Formula & Symmetry & System & measured & Method & Result \\
\hline
BaW$_{2}$O$_{7}$ & P$\bar{6}$m2 & - & - & hybrid DFT (HSE06) & mean atomic volume 30.1 Å³/atom \\
K$_{3}$Mn$_{2}$Si$_{2}$O$_{8}$ & P2 & - & - & DFT (PBE) & crystallographic density D$_{x}$ 2.85 g/cm³; signed distance to the hull of all other phases (positive above) 38 meV/atom; E$_{coh}$ 5.08 eV per atom \\
K$_{2}$NiF$_{5}$ & Cmc2$_{1}$ & - & - & r²SCAN+U & formation energy -2.54 eV per atom \\
HgF (mercury(I) fluoride) & I4/mmm & - & formation enthalpy -242 kJ/mol, or -1.25 eV/atom & r²SCAN+rVV10 & formation energy -1.38 eV per atom \\
Th$_{3}$Pt$_{3}$Bi$_{4}$ & I$\bar{4}$3d & - & - & hybrid DFT (HSE06) & theoretical smallest valence-to-conduction band separation at the same k-point 1.11 eV \\
AgTiO$_{3}$ & Pbcm & - & - & DFT (r2SCAN) & mean atomic volume 12.2 Å³/atom \\
gray arsenic & R$\bar{3}$m & - & - & r²SCAN+rVV10 & net magnetic moment μ 0.00 μ_B/atom \\
Cs$_{3}$Au$_{3}$As$_{2}$ & R$\bar{3}$m & - & - & DFT (r2SCAN) & crystallographic density D$_{x}$ 6.98 g/cm³; signed distance to the hull of all other phases (positive above) -57 meV/atom; E$_{coh}$ 2.87 eV per atom \\
Sr$_{2}$LaAl$_{2}$NbO$_{9}$ & P$\bar{3}$m1 & - & - & hybrid DFT (HSE06) & theoretical smallest valence-to-conduction band separation at the same k-point 4.56 eV \\
BeHfO3 & Pnma & - & - & hybrid DFT (HSE06) & formation energy -3.06 eV per atom \\
GdMg$_{7}$ & Cmcm & - & - & DFT (PBE) & maximum local moment m$_{max}$ 7.18 Bohr magnetons; saturation magnetisation μ_0M_s 0.00 T; spin polarization ratio at the Fermi energy (absolute value) 0.0 %; lowest energy among non-FM spin configurations, referenced to FM -8 meV per magnetic atom \\
CaYMoO$_{4}$ & P4$_{1}$22 & - & - & r²SCAN+U & maximum local moment m$_{max}$ 1.78 Bohr magnetons; saturation magnetisation μ_0M_s 0.00 T; lowest energy among non-FM spin configurations, referenced to FM -37 meV per magnetic atom \\
TlGd3O6 & C2/m & - & - & DFT (r2SCAN) & maximum local moment m$_{max}$ 6.85 Bohr magnetons; saturation magnetisation μ_0M_s 0.00 T; lowest energy among non-FM spin configurations, referenced to FM -2.7 meV per magnetic atom \\
Ra$_{2}$IBr$_{3}$ & Pmn2$_{1}$ & - & - & DFT (r2SCAN) & clamped-ion permittivity ε$_{∞}$ computed with the r2SCAN functional 3.56 \\
LiNiRh2 & Imm2 & - & - & PBEsol+DMFT at 600 K with a fixed double counting & spectral weight on magnetic ions normalised to the total at the poorer edge of the DMFT energy gap, assigned 0 if there is no gap or a broad band sets it 0.0 % \\
Mg$_{4}$NiRh & I422 & - & - & DFT (r2SCAN) & net magnetic moment μ 0.00 μ_B/atom \\
GeSi2O6 & C2 & - & - & DFT (PBE) & formation energy -2.37 eV per atom \\
VO(AsO$_{4}$) (vanadyl arsenate) & P1 & - & - & r²SCAN+U & theoretical bandgap 2.66 eV \\
MgMn4Co2Ni3 & Pm & - & - & DFT (r2SCAN) & crystallographic density D$_{x}$ 7.31 g/cm³; E$_{coh}$ 4.01 eV per atom; density of states at the Fermi level 0.265 per eV per atom \\
W$_{9}$Os$_{2}$C$_{7}$ & R$\bar{3}$m & - & - & DFT (r2SCAN) & formation energy -0.07 eV per atom \\
CaCu$_{2}$Ga & P6$_{3}$/mmc & - & - & DFT (r2SCAN) & crystallographic density D$_{x}$ 5.22 g/cm³; signed distance to the hull of all other phases (positive above) 8 meV/atom; E$_{coh}$ 3.48 eV per atom; density of states at the Fermi level 0.36 per eV per atom \\
RbMnO$_{4}$ (rubidium permanganate) & Pnma & - & - & DFT (r2SCAN) & net magnetic moment μ 0.00 μ_B/atom \\
NaInSi2O6 & C2/c & - & - & DFT (r2SCAN) & theoretical bandgap 4.49 eV \\
Th$_{2}$PaO$_{6}$ & P$\bar{3}$m1 & - & - & hybrid DFT (HSE06) & theoretical smallest valence-to-conduction band separation at the same k-point 1.73 eV; crystallographic density D$_{x}$ 10.23 g/cm³ \\
Ge$_{4}$AsPS$_{4}$ & C2/m & - & - & r²SCAN+rVV10 & formation energy -0.21 eV per atom \\
Sr$_{3}$P$_{2}$ (tristrontium diphosphide) & P$\bar{3}$m1 & - & - & r²SCANh & net magnetic moment μ 0.00 μ_B/atom \\
Ba$_{2}$SeCl$_{2}$ & P$\bar{3}$m1 & - & - & DFT (PBE) & formation energy -2.39 eV per atom \\
Ca$_{2}$CoSi$_{2}$O$_{7}$ & P$\bar{4}$2$_{1}$m & - & - & r²SCAN+U & formation energy -3.00 eV per atom \\
Nb5GaSn2 & I4/mcm & - & - & DFT (r2SCAN) & formation energy -0.31 eV per atom \\
RbTlCl4 & I41/a & start: HSE06 & - & G0W0@HSE06 & minimum direct G0W0 band gap (HSE06 starting point) 5.61 eV; E$_{g}$^dir − E$_{g}$ (HSE06+G0W0) 0.00 eV \\
Cu2Te & P-3m1 & - & - & DFT (r2SCAN) & net magnetic moment μ 0.00 μ_B/atom \\
Be7B3O7N3 & Pmm2 & - & - & DFT (PBE) & net magnetic moment μ 0.00 μ_B/atom \\